Computed values

r²SCAN gives Y2MgCu2 (Cmmm, orthorhombic) a mean net atomic charge of Y from Bader analysis of 1.45 e, a mean net atomic charge of Mg from Bader analysis of 0.26 e and a mean net atomic charge of Cu from Bader analysis of -1.58 e.
r²SCAN gives Sr2Pd3AsP2 (Immm, orthorhombic) a mean net atomic charge of Sr from Bader analysis of 1.42 e, a mean net atomic charge of Pd from Bader analysis of -0.36 e, a mean net atomic charge of As from Bader analysis of -0.53 e and a mean net atomic charge of P from Bader analysis of -0.61 e.
r²SCAN+rVV10 predicts that La2Ge2Se (R-3m, rhombohedral) has a mean net atomic charge of La from Bader analysis of 1.53 e, a mean net atomic charge of Ge from Bader analysis of -0.83 e and a mean net atomic charge of Se from Bader analysis of -1.40 e.
r²SCAN predicts that YAlSn (Cmcm, orthorhombic) has a mean net atomic charge of Y from Bader analysis of 1.54 e, a mean net atomic charge of Al from Bader analysis of 0.19 e and a mean net atomic charge of Sn from Bader analysis of -1.73 e.
r²SCAN+rVV10 gives AgTe2Cl (P21/c, monoclinic) a mean net atomic charge of Ag from Bader analysis of 0.35 e, a mean net atomic charge of Te from Bader analysis of 0.14 e and a mean net atomic charge of Cl from Bader analysis of -0.64 e.
r²SCAN gives Ca2EuSbO6 (Pc) a mean net atomic charge of Ca from Bader analysis of 1.59 e, a mean net atomic charge of Eu from Bader analysis of 2.09 e, a mean net atomic charge of Sb from Bader analysis of 3.04 e and a mean net atomic charge of O from Bader analysis of -1.38 e.
r²SCAN predicts that FeRhAs6 (C2/m, monoclinic) has a mean net atomic charge of Fe from Bader analysis of 0.40 e, a mean net atomic charge of Rh from Bader analysis of -0.14 e and a mean net atomic charge of As from Bader analysis of -0.04 e.
r²SCAN predicts that Sr5O(AsO4)3 (P63/m) has a mean net atomic charge of Sr from Bader analysis of 1.68 e, a mean net atomic charge of As from Bader analysis of 2.78 e and a mean net atomic charge of O from Bader analysis of -1.29 e.